DFT results

formula; space group; theory; result
HgK6F8; R-3; r2SCAN; "average volume of potassium atoms by Bader partitioning 18.7 Å^3; average volume of mercury atoms by Bader partitioning 17.5 Å^3; average volume of fluorine atoms by Bader partitioning 16.6 Å^3"
IrAg2Na3O6; C2/m; r2SCAN; "average volume of sodium atoms by Bader partitioning 8.0 Å^3; average volume of silver atoms by Bader partitioning 17.1 Å^3; average volume of iridium atoms by Bader partitioning 10.7 Å^3; average volume of oxygen atoms by Bader partitioning 13.4 Å^3"
PuMn2Ba3O9; P-3m1; r²SCAN+U; "average volume of barium atoms by Bader partitioning 21.1 Å^3; average volume of manganese atoms by Bader partitioning 7.2 Å^3; average volume of plutonium atoms by Bader partitioning 14.5 Å^3; average volume of oxygen atoms by Bader partitioning 12.4 Å^3"
In2CuS4; Imma; r2SCAN; "average volume of copper atoms by Bader partitioning 11.6 Å^3; average volume of indium atoms by Bader partitioning 17.2 Å^3; average volume of sulfur atoms by Bader partitioning 26.0 Å^3"
VAl2ZnO6; C2/c; r²SCAN+U; "average volume of zinc atoms by Bader partitioning 10.3 Å^3; average volume of aluminum atoms by Bader partitioning 3.5 Å^3; average volume of vanadium atoms by Bader partitioning 7.2 Å^3; average volume of oxygen atoms by Bader partitioning 14.0 Å^3"
AgIrBa4; C2/c; r2SCAN; "average volume of barium atoms by Bader partitioning 39.2 Å^3; average volume of iridium atoms by Bader partitioning 47.1 Å^3; average volume of silver atoms by Bader partitioning 53.8 Å^3"
Mg3EuSiN4; I4_1/a; r2SCAN; "average volume of europium atoms by Bader partitioning 18.4 Å^3; average volume of magnesium atoms by Bader partitioning 5.2 Å^3; average volume of silicon atoms by Bader partitioning 3.4 Å^3; average volume of nitrogen atoms by Bader partitioning 18.6 Å^3"
IrRhCo4; Immm; r2SCAN; "average volume of cobalt atoms by Bader partitioning 10.3 Å^3; average volume of rhodium atoms by Bader partitioning 14.9 Å^3; average volume of iridium atoms by Bader partitioning 16.9 Å^3"
Ta2MgB6; P6/mmm; r2SCAN; "average volume of magnesium atoms by Bader partitioning 4.5 Å^3; average volume of tantalum atoms by Bader partitioning 11.8 Å^3; average volume of boron atoms by Bader partitioning 8.9 Å^3"
Ti4O5; I4/m; r²SCAN+U; "average volume of titanium atoms by Bader partitioning 8.6 Å^3; average volume of oxygen atoms by Bader partitioning 12.1 Å^3"
ThTl2Po3; C2/m; r²SCAN+rVV10; "average volume of thorium atoms by Bader partitioning 26.0 Å^3; average volume of thallium atoms by Bader partitioning 33.2 Å^3; average volume of polonium atoms by Bader partitioning 46.7 Å^3"
PdRbPSe4; I4/mcm; r²SCAN+rVV10; "average volume of rubidium atoms by Bader partitioning 27.6 Å^3; average volume of palladium atoms by Bader partitioning 25.0 Å^3; average volume of phosphorus atoms by Bader partitioning 15.2 Å^3; average volume of selenium atoms by Bader partitioning 35.3 Å^3"
ScAgP2Se6; P-31c; r²SCAN+rVV10; "average volume of silver atoms by Bader partitioning 20.0 Å^3; average volume of scandium atoms by Bader partitioning 10.9 Å^3; average volume of phosphorus atoms by Bader partitioning 14.8 Å^3; average volume of selenium atoms by Bader partitioning 30.4 Å^3"
In5HfSc4; P4/mmm; r2SCAN; "average volume of scandium atoms by Bader partitioning 13.8 Å^3; average volume of hafnium atoms by Bader partitioning 18.9 Å^3; average volume of indium atoms by Bader partitioning 29.2 Å^3"
Ga3Mo2Ti4C3; C2/c; r2SCAN; "average volume of titanium atoms by Bader partitioning 9.5 Å^3; average volume of molybdenum atoms by Bader partitioning 14.5 Å^3; average volume of gallium atoms by Bader partitioning 19.6 Å^3; average volume of carbon atoms by Bader partitioning 11.3 Å^3"
C2H6O6P2Pu; P21/c; r²SCAN+rVV10; "average volume of plutonium atoms by Bader partitioning 16.4 Å^3; average volume of hydrogen atoms by Bader partitioning 6.7 Å^3; average volume of carbon atoms by Bader partitioning 12.7 Å^3; average volume of phosphorus atoms by Bader partitioning 3.4 Å^3; average volume of oxygen atoms by Bader partitioning 17.5 Å^3"
Bi4Au2Sr; Cmmm; r²SCAN+rVV10; "average volume of strontium atoms by Bader partitioning 20.9 Å^3; average volume of gold atoms by Bader partitioning 28.7 Å^3; average volume of bismuth atoms by Bader partitioning 31.0 Å^3"
ReBa2O5; Pnma; r2SCAN; "average volume of barium atoms by Bader partitioning 22.7 Å^3; average volume of rhenium atoms by Bader partitioning 9.4 Å^3; average volume of oxygen atoms by Bader partitioning 13.4 Å^3"
Cs4Mo5O22P2; C222_1; r2SCAN; "average volume of cesium atoms by Bader partitioning 37.4 Å^3; average volume of molybdenum atoms by Bader partitioning 9.5 Å^3; average volume of phosphorus atoms by Bader partitioning 2.8 Å^3; average volume of oxygen atoms by Bader partitioning 16.9 Å^3"
AuAgO2; P2_1/c; r2SCAN; "average volume of silver atoms by Bader partitioning 19.3 Å^3; average volume of gold atoms by Bader partitioning 16.8 Å^3; average volume of oxygen atoms by Bader partitioning 10.8 Å^3"
Ca3BO3P; P6_3/mmc; r2SCAN; "average volume of calcium atoms by Bader partitioning 13.5 Å^3; average volume of boron atoms by Bader partitioning 1.6 Å^3; average volume of phosphorus atoms by Bader partitioning 45.2 Å^3; average volume of oxygen atoms by Bader partitioning 14.7 Å^3"
Ag5ZnGa8; I-4; r2SCAN; "average volume of silver atoms by Bader partitioning 19.2 Å^3; average volume of zinc atoms by Bader partitioning 15.8 Å^3; average volume of gallium atoms by Bader partitioning 17.8 Å^3"
Sn6Nb6La; Immm; r2SCAN; "average volume of lanthanum atoms by Bader partitioning 22.0 Å^3; average volume of niobium atoms by Bader partitioning 17.9 Å^3; average volume of tin atoms by Bader partitioning 25.5 Å^3"
MnBeNaSe3; Cmcm; r2SCAN; "average volume of sodium atoms by Bader partitioning 10.2 Å^3; average volume of beryllium atoms by Bader partitioning 2.3 Å^3; average volume of manganese atoms by Bader partitioning 11.2 Å^3; average volume of selenium atoms by Bader partitioning 33.8 Å^3"